Simulation summary

| formula | space group | case | functional | remark | result |
|---|---|---|---|---|---|
| Co | P63/mmc | free-standing 1.19 nm thick (0001) film, 6 atomic layers, with 9.6 N atoms/nm² adsorbed in an ordered layer on the top face, 300 K, current along [11-20] | RPBE on rescaled PBEsol geometries | not checked against measurements | ballistic conductance per width 13.5 G₀/nm; ballistic conductance per cross-sectional area 0.857 ×10¹⁵ S/m²; ratio to the bulk's ballistic conductance per area 0.804; ratio to the bulk's conductivity (at the same constant relaxation time) 0.557; share of the ballistic conductance in the majority spin channel 42 % |
| AlN(10-10) with NH<sub>2</sub> and H coadsorbed one per site on all first-layer Al and N atoms respectively | - | band of the wag of NH2 bonded to Al (mixed with the rock of NH2 bonded to Al; the higher in wavenumber of 2 such; one mode per cell) at the reacting site after the step N-H* + HfCl4 → N-HfCl3* + HCl, simulation cell of 0.9 nm² | rev-vdW-DF2 | not checked against measurements; the product may have lower forms | infrared intensity (per cell, field normal to the surface) 1.6 km/mol |
| splitting of SiI<sub>2</sub>CH<sub>3</sub>* into CH<sub>3</sub>* + SiI<sub>2</sub>* on the mixed silicon/titanium-terminated Ti<sub>5</sub>Si<sub>3</sub>(0001) surface | - | - | rev-vdW-DF2 | not checked against measurements; the program warned about an electronic state | reaction energy (each species adsorbed separately) -0.59 eV |
| amorphous In-Ga-Zn-O (In:Ga:Zn = 2:3:1) | - | O atom (bonded to 2 In and 2 Ga; 3.56 Å from the defect) at interstitial H (charge -1; as H on metal; nearest metals Ga at 1.7 Å, In at 1.9 Å, Ga at 2.8 Å, Ga at 3.0 Å and Ga at 3.0 Å) | r²SCAN | not checked against measurements; a learned potential made the glass; usually not the lowest form at this charge; without the cell's charged background, about 0.2 eV higher per unit of positive charge; with the core hole its sign may differ | initial-state O 1s binding-energy shift (relative to its element's mean in the defect-free film) -0.41 eV; initial-state O 1s binding-energy shift (relative to the same atom without the defect) 0.05 eV |
| single Co adatom at a type-A step edge (square microfacet) of Zr(0001) | - | - | transition-state theory on PBEsol | the same calculation in r2SCAN+rVV10 missed its lab check on barriers; functionals disagree on its spin | rate per path of hopping on the terrace (25 °C) 280000 s⁻¹; rate per path of hopping on the terrace (100 °C) 7.4e+06 s⁻¹; rate per path of hopping on the terrace (250 °C) 3.1e+08 s⁻¹; rate per path of hopping on the terrace (400 °C) 2.5e+09 s⁻¹ |
| post-reaction complex of the gas-phase protolysis Ni(CH<sub>2</sub>CHCH<sub>2</sub>)<sub>2</sub> + CH<sub>3</sub>SH → Ni(CH<sub>2</sub>CHCH<sub>2</sub>)(CH<sub>3</sub>S) + CH<sub>3</sub>CHCH<sub>2</sub> | - | 2S+1 = 1 | ωB97X-D3(BJ) | - | Ni-C distance (bond that the reaction breaks) 2.10 Å; Ni-C Mayer bond order (bond that the reaction breaks) 0.93; H-S distance (bond that the reaction breaks) 4.06 Å; H-S Mayer bond order (bond that the reaction breaks) 0.00; Ni-S distance (bond that the reaction forms) 2.16 Å; Ni-S Mayer bond order (bond that the reaction forms) 0.90 |
| Ru(0001), with a quarter layer of O in hcp hollows (2×2) | - | surface Ru atom (bonded to O and 9 Ru, and to Zn of the adsorbate; 1.1 Å below the adsorbate-free surface's top heavy atom; one of 2 alike) beside reacted ZnEt2 (split into C2H5Zn (on Ru) and C2H5 (on Ru)), coverage 0.57 per nm² | PBEsol ΔSCF on r2SCAN+rVV10 geometries | its lab check passed, but had no case like this; other products may be lower | core-level Ru 3d5/2 binding energy (from the Fermi level, calibrated to one measured line) 280.00 eV; core-level Ru 3d5/2 binding-energy shift (relative to the substrate's own line) 0.01 eV |
| SiC | P63mc | Cl on C's site at the threading edge (a-type) dislocation, 4H polytype, Burgers vector 1/3⟨11-20⟩, line along [0001], glide plane (1-100), lowest core structure found, one defect per 10.1 Å of line | r²SCAN | not checked against measurements | transition level above the bulk valence band (+3/+2, in the bulk) 1.36 eV; transition level above the bulk valence band (+2/+1, in the bulk) 1.85 eV; transition level above the bulk valence band (+1/0, in the bulk) 2.00 eV; transition level above the bulk valence band (0/-1, in the bulk) 2.46 eV |
| HfSiO4 | I41/amd | La on Hf's site next to P on Si's site, charge -1, spin 1/2, about C1 symmetry, nucleus: P with 4 O at 1.58 to 1.68 Å, part of the defect and with the most spin | DD-PBE0 on HSE06 geometries | this charge is never the stable one; the isotropic part lacks core polarization | isotropic ³¹P hyperfine coupling a 2800 MHz; axial ³¹P hyperfine coupling b (A∥ = a + 2b) 138 MHz |
| β-Si<sub>3</sub>N<sub>4</sub>(0001) with NH<sub>2</sub> and NH coverages of 6.0 and 6.0 nm⁻² | - | band of the rock of CH3 bonded to N (mixed with the N-C stretch of CH2 bonded to C and N; rock of CH3 bonded to C; the higher in wavenumber of 2 such; one mode per cell) at the reacting site after the step N-Hf(NH2)(NEtMe)2* + NH3 → N-Hf(NH2)2(NEtMe)* + HNEtMe (earlier: Hf(NEtMe)4 binds at N-H and loses NEtMe as HNEtMe, then NH3 replaces the grafted group's NEtMe with NH2, releasing HNEtMe), simulation cell of 1.5 nm² | GGA-PBEsol | not checked against measurements; the product may have lower forms; rough, from few k-points | infrared intensity (per cell, summed over both in-plane directions) 100 km/mol |
| MoO<sub>2</sub>I<sub>2</sub>* → MoOI<sub>2</sub>* + O* on Mo(321) already carrying 10.8 × 10¹⁴ H adatoms/cm² | - | A = 1.11 nm² | harmonic transition-state theory on RPBE//rev-vdW-DF2 | the layer rearranges into a higher form than its reference, and a lower one may exist; it may split as it lands; may be too fast, as any rise to the separated fragments isn't counted | log10 of the forward rate constant in s⁻¹ (200 °C) 9.0; log10 of the forward rate constant in s⁻¹ (300 °C) 9.8; log10 of the forward rate constant in s⁻¹ (400 °C) 10.3 |
| SnF<sub>4</sub>(001) slab | - | reaction Sn(SCH3)* + F* + CH3SH(g) → Sn(SCH3)2* + HF(g) at a top Sn atom (originally bonded to 6 F), cell area 1.65 nm² | r2SCAN+rVV10 | not checked against measurements; a state may be metastable | reaction energy of the ligand's uptake 0.28 eV |
| gaseous SeCl(OSiMe3) | - | name: chloro(trimethylsiloxo)selenium | ωB97M-V without VV10//ωB97X-D3(BJ) | - | dipole moment 2.12 D |
| reaction Hf(N(CH3)2)3Cp(g) + 1/3 Si3H8(g) → HfSi(s) + 4 C2H4(g) + 3 HCN(g) + 10/3 H2(g) | - | - | r2SCAN+rVV10//rev-vdW-DF2 | this method missed its lab check, putting depositions too far uphill | electronic reaction energy 8.84 eV; reaction free energy with each gas at 1 bar (200 °C) 1.71 eV; reaction free energy with each gas at 1 bar (300 °C) 0.42 eV; reaction free energy with each gas at 1 bar (400 °C) -0.86 eV |
| the aqueous cleavage of the Hf-O bond of Hf(OH)3-OHf(OH)3 (a cluster model of HfO2) by F⁻ | - | 6 further explicit waters, etchant at 1 mol/L, an alternative to the lowest path found, a path on which the metal first binds the new group | LC-ωPBE-D3(BJ)/SMD//B3LYP-D4 | this method missed its lab check; the metal has fewer neighbors than in many solids, so may react far more easily than its film; the metal may hold too few waters; ωB97M-V's barriers on metals are below measured ones; forms with a further bridge, which can be much lower, were left out | Gibbs energy barrier at 25 °C (largest rise from the reactants or any minimum reached first) 66.2 kJ/mol |
| V_As with 2 F added near the interface of Al<sub>2</sub>O<sub>3</sub> on As-terminated GaAs(001) | - | 0.7 Å inside the GaAs from interface 1, where its top As-terminated (001) surface meets Al<sub>2</sub>O<sub>3</sub> | TASK | one site in one model; a metastable level in HSE06; the same calculation in HSE06 missed its lab check | transition level above valence band of GaAs (0/-1) 0.53 eV |
| interstitial H near the interface of HfO2 on In-terminated InAs(001) | - | 6.2 Å into the InAs from interface 1, the upper cation-terminated (001) face of InAs against HfO2, bonded to 1 As at charge +1, bonded to 1 In at charge -1, Fermi level at the VBM of InAs, against H2 molecules | HISS | one site in one model; not checked against measurements | formation energy (charge +1) 0.32 eV; formation energy (charge 0) 1.73 eV |
| complexation reaction [Ag(CH<sub>2</sub>N<sub>5</sub>)(H<sub>2</sub>O)] + CH<sub>2</sub>N<sub>5</sub>⁻ → [Ag(CH<sub>2</sub>N<sub>5</sub>)<sub>2</sub>]⁻ + H<sub>2</sub>O in water | - | ligand, in any protonation state: 5-aminotetrazolate | PBE0-D3(BJ)/SMD//B3LYP-D4 with no outer waters | the same calculation in ωB97M-V/SMD missed its lab check; the method's mean absolute error on like measurements is 10.0 log units | log10 of the binding constant at 25 °C 7.9 |
| clean α-quartz SiO<sub>2</sub>(0001) with its dangling bonds closed by Si-O-Si linkages | - | reaction NH3 → NH2* + H* (dissociative adsorption), simulation cell of area 1.44 nm² | RPBE//r2SCAN+rVV10 | not checked against measurements | adsorption energy before reaction (negative if bound) 0.25 eV; reaction energy (from the separated reactants to the product, at the best site found) -0.03 eV |
| Ge vacancy with added 2 H near the interface of pseudomorphic Si0.5Ge0.5 on Si(001) | - | distance from interface 1 into the Si<sub>0.5</sub>Ge<sub>0.5</sub>: 3.5 Å | r²SCAN | one site in one model; a nearby site is lower; a lower state of another sort isn't counted; not checked against measurements | binding energy (positive if bound) relative to 2 free H atoms (charge 0 before and after) 5.91 eV; binding energy (positive if bound) relative to 2 free H atoms (Fermi level at the VBM of Si0.5Ge0.5) 5.91 eV |
| HO<sub>2</sub>⁻ oxidation of the silicon–hydrogen bond of SiH<sub>2</sub>(OH)-H in aqueous medium | - | multistep oxidation in 1 M etchant with 3 extra explicit solvent waters | ωB97M-V/SMD//B3LYP-D4 | this method missed its lab check | Gibbs energy of the reactant complex relative to the separated reactants (25 °C) -7.7 kJ/mol; Gibbs energy of the first transition state relative to the separated reactants (Si-O forms, 25 °C) 20.4 kJ/mol; Gibbs energy of the intermediate relative to the separated reactants (adduct, 25 °C) -7.5 kJ/mol; Gibbs energy of the second transition state relative to the separated reactants (H-O forms, Si-H breaks, O-O breaks and H transfer, 25 °C) 55.8 kJ/mol; Gibbs energy of the product complex relative to the separated reactants (25 °C) -444.6 kJ/mol |
| amorphous In-Zn mixed oxide with a molar In-to-Zn ratio of 1:2 | - | In atom (bonded to 6 O and 1 H; to 6 O without the defect; 2.19 Å from the defect) at interstitial H (charge -1; as H on metal; nearest metals Zn at 1.6 Å, In at 2.2 Å, Zn at 2.4 Å, In at 3.1 Å and Zn at 3.1 Å) | r²SCAN | such values missed their lab check, which had only other elements; a learned potential made the glass; usually not the lowest form at this charge | quadrupole coupling C_Q of ¹¹⁵In -119 MHz; field-gradient asymmetry η 0.88 |
| monoclinic InGaZnO<sub>4</sub> | P2/m, monoclinic | Al<sub>Ga</sub>-F<sub>i</sub> pair, cation-ordered cell, M = 3 μB at charge +2, M = 2 μB at charge +1 | r²SCAN | the same atoms are lower as another defect; one charge would lose its carrier to a band; depends on the cell's size; such values missed their lab check | relaxation energy (charge +2, from the geometry of charge +1) 0.28 eV; Huang Rhys factor (charge +2, from the geometry of charge +1) 5.0; effective phonon energy (charge +2, along the +2/+1 configuration coordinate) 16 meV; relaxation energy (charge +1, from the geometry of charge +2) 0.29 eV; Huang Rhys factor (charge +1, from the geometry of charge +2) 5.2; effective phonon energy (charge +1, along the +2/+1 configuration coordinate) 19 meV |
| amorphous In-Ga oxide (In:Ga = 1:2) | - | O atom (bonded to 1 In and 2 Ga; 3.12 Å from the defect) at interstitial H (charge -1; as H on metal; nearest metals Ga at 1.6 Å, In at 2.1 Å, Ga at 2.8 Å, Ga at 2.8 Å and Ga at 2.8 Å) | LAK on r2SCAN geometries | such values missed their lab check; a learned potential made the glass; usually not the lowest form at this charge; the sign means little, as η is near 1 | quadrupole coupling C_Q of ¹⁷O -3.65 MHz |